Simulation summary

[transition-state theory on r2SCAN+rVV10] amorphous TiO2 with 4.1 OH per nm², carrying the product of O-H* + MoCl5 → O-MoCl4* + HCl, reaction MoCl4* + H2 → MoHCl3* + HCl, 1.46 nm² cell, gas at 10 Pa (remark: not checked against measurements; one patch of a glass that a learned potential made): Arrhenius activation energy for reaction from the adsorbed state (250 °C) = 1.20 eV, log10 of the frequency factor for reaction of the adsorbed molecule in s⁻¹ at 250 °C = 12.0, log10 of the rate constant from the adsorbed state in s⁻¹ at 250 °C = 0.4, log kb (base 10, backward reaction, s⁻¹) at 250 °C = 12.5, Arrhenius-form activation energy for release of the gaseous product from the surface at 250 °C = 0.51 eV, log10 A (s⁻¹) for desorption of the gaseous product at 250 °C = 15.4